Calculated properties

Compound, System, Functional, Remark, Bond length Cl-Ge (to the surface) [Å], Height above the adsorbate-free surface's top heavy atom [Å]
clean (100) surface of germanium with p(2×2) ordering of buckled dimers, "Cl atom (bonded to Ge of the surface) of reacted HCl (split into Cl (on Ge) and H (on Ge)), coverage 0.78 per nm²", r2SCAN+rVV10, other products may be lower, 2.19, 1.6